Simulation summary

We ran DFT (PBE) on GaAlSc2Mg2O8 [Pm] (remark: doubtful: it includes the strain energy of another functional's geometry) and found that its mixing energy relative to MgScGaO4 and MgScAlO4 in the R3m structure is -1.149 meV atom⁻¹.
We ran DFT (PBE) on NiPdCoMn (110) [Pmm2] (film 4.3 angstroms in thickness) and found that its work function Φ is 4.73 eV.
We ran DFT (PBEsol) on the (010) surface of CuAuTe [Cmcm] (4.4 Å film) and found that its work function Φ is 4.01 eV.
We ran rigid-ion Morse (force field) on MgSiO3 [R32] and found that its stiffness matrix element C44 is 46.15 GPa, its maximum phonon frequency at Γ (simulation cell) is 914.4 cm⁻¹, its isotropic Poisson ratio (VRH) is 0.343, its aggregate compressional wave velocity VP is 9.271 km s⁻¹, its transverse acoustic velocity vT in polycrystalline form is 4.531 km s⁻¹ and its Debye temperature from elastic constants is 725.6 K. As measured, MgSiO3 (enstatite, Pbca) has a Debye temperature of 719 K. As measured, MgSiO3 (orthorhombic) has a Poisson's ratio of 0.216 (single crystal, 298 K, Hill average from single-crystal elastic constants, Brillouin scattering). As measured, MgSiO3 (perovskite, Pnma) has a longitudinal speed of sound of 11.04 km/s (298 K, Brillouin scattering) and a transverse speed of sound of 6.58 km/s (298 K).
We ran DFT (PBEsol) on B2 iron rhodium (110) (film 12.6 angstroms in thickness) and found that its specific surface energy is 2.27 J m-2.
When MgZnF4 [Cmmm] is calculated with DFT (PBEsol), the theoretical direct band gap is 4.700 eV.
When HgZnCs4Cl8 [Pm] is calculated with r2SCAN meta-GGA (remark: doubtful: it includes the strain energy of another functional's geometry), the mixing energy relative to Cs2HgCl4 and Cs2ZnCl4 in the P21 structure is 0.553 meV atom⁻¹.
When copper chromium diselenide (11-20) [R3m] (film 7.3 angstroms in thickness) is calculated with DFT-LDA, the theoretical energy band gap is 0.00 eV.
We ran PBE+D3(BJ) on a sheet of HfSeTe [P3m1] (2 layers) and found that its cleaving energy is 0.48 J m-2.
We ran WC on a neutral zirconium-site vacancy (VZr) (site 1 of 2) in Zr2GeSiO8 [I-4] (24 atoms per supercell) and found that its net spin magnetisation per cell is 4 μB and its max. atomic spin moment ms is 0.599 μB.
When a neutral Te interstitial in Mo2STe3 [P3m1] (24-atom cell) is calculated with SCAN (remark: doubtful), the net spin magnetisation per cell is 0.118 μB and the max. atomic spin moment ms is 0.068 μB.
We ran LDA (VWN) on a (001) thin film of yttrium(III) nitride (thickness t ≈ 12 Å) (remark: doubtful: the gap is so narrow that the bands may be crossed or inverted) and found that its theoretical energy band gap is 0.05 eV.
We ran SevenNet-0+D3(BJ) (machine-learned potential) on a neutral oxygen-site vacancy (VO) (next to 4 Mg and 2 Zn) in ZnMg3O4 [Pm-3m] (32 atoms per supercell, pure elements as reference) and found that its E_f is 6.29 eV.
We ran DFT-LDA on the (100) facet of white tin (elemental tin) (film 8.9 angstroms in thickness) (remark: doubtful: the k-mesh, or the interpolation on it, may be too coarse) and found that its electronic DOS in a window of about ±0.2 eV centered on the Fermi energy is 0.618 states/eV per atom.
When AgHf2 (100) [I4/mmm] (film 4.8 angstroms in thickness) is calculated with DFT (PBE), the average nearest-neighbor distance ⟨dNN⟩ is 2.908 Å, the extent of the slab's atomic coordinates along the surface normal is 3.614 Å and the closest atom–atom distance is 2.811 Å.
When a neutral antimony-on-tellurium antisite defect (SbTe) (3-fold site) in SnSb2S2Te2 [R3m] (28 atoms per supercell, pure elements as reference) is calculated with revTPSS (remark: doubtful: it includes the strain energy of another functional's geometry), the E_f is 0.07 eV.